DFT results

Q: What does vdW-DF-cx give for WSeTe (space group C2/m) (-2% biaxial strain in the (100) plane)?
A: The mean density of states in a window of roughly ±0.2 eV centred on EF is 0.282 states/eV per atom, the strain-induced change in total energy is 11.83 meV atom⁻¹ and the mean in-plane stress σ∥ (positive = tensile) is -4.067 GPa.

Q: What does BLYP give for ReNiB2 (space group Amm2)?
A: The mean density of states in a window of roughly ±0.2 eV centred on EF is 0.315 states/eV per atom and the Fermi velocity averaged over the Fermi surface is 3.811 10⁵ m/s.

Q: What does vdW-DF-cx give for Sn3S2Se2Te2 (space group P3m1)?
A: The mean density of states in a window of roughly ±0.2 eV centred on EF is 0.247 states/eV per atom.

Q: What does MS-B86bl give for ZnAgAu2 (space group P4/mmm) (pressurized to 16 GPa)?
A: The mean density of states in a window of roughly ±0.2 eV centred on EF is 0.255 states/eV per atom and the Fermi velocity averaged over the Fermi surface is 12.21 10⁵ m/s.